{"compound": "HfTiLi2", "space_group": "P4mm", "system": "on the lattice of HfTiAg2", "method": "r2SCAN", "calculated bandgap [eV]": 0.00}
{"compound": "Hg2ZnSeTe2", "space_group": "Imm2", "system": "-1.2% uniaxial strain along [100]", "method": "LDA", "calculated bandgap [eV]": 0.00}
{"compound": "trigonal RbKSeS", "space_group": "P3m1", "method": "HSE06", "calculated bandgap [eV]": 2.10}
{"compound": "trigonal ScGaAlN3", "space_group": "P3m1", "system": "-1.5% biaxial strain in the (0001) plane", "method": "rSCAN", "calculated bandgap [eV]": 1.69}
{"compound": "tetragonal Ag2Cu2InSn", "space_group": "I4mm", "method": "r2SCAN", "calculated bandgap [eV]": 0.00}
{"compound": "orthorhombic Au2GeTe3", "space_group": "Cmc21", "method": "vdW-DF-cx", "remark": "doubtful: the cells may differ in a second way, such as a distortion that only some of them made, so their differences needn't come from the stated change", "calculated bandgap [eV]": 0.00}
{"compound": "orthorhombic Ca2CoPtN2", "space_group": "Pmmm", "method": "PBEsol+DMFT", "calculated bandgap [eV]": 0.00}
{"compound": "Ti2Nb2N3", "space_group": "I4/mmm", "method": "HSEsol", "calculated bandgap [eV]": 0.00}
{"compound": "rhombohedral LaGaF6", "space_group": "R-3", "system": "on the lattice of LaRhF6", "method": "r2SCAN0", "calculated bandgap [eV]": 10.24}
{"compound": "AlSbO4", "space_group": "Cmcm", "method": "GW (G0W0 from HSE06)", "calculated bandgap [eV]": 4.22}
{"compound": "tetragonal SrAg2S2", "space_group": "I4/mmm", "method": "LDA", "calculated bandgap [eV]": 0.57}
{"compound": "tetragonal AlP (aluminium phosphide)", "space_group": "P42/mnm", "system": "on the lattice of AlAs", "method": "evGW@r2SCAN", "calculated bandgap [eV]": 2.81, "experimental value": "unstrained AlP (phase not stated): band gap 2.45 eV (approximate)"}